orthorhombic Ba₂SrRuO₅ (Immm, No. 71)
functional: SevenNet-0 (machine-learned potential)
remark: doubtful: the cell and its end members may not have kept one structure
mixing energy relative to Ba₃RuO₅ and Sr₃RuO₅ in the Immm structure: 58.26 meV per atom